tetragonal YInV2O8 (space group I-4) by HSEsol (remark: doubtful: it includes the strain energy of another functional's geometry) → YVO4–InVO4 mixing energy (I41/a endmembers as reference) 7.471 meV atom⁻¹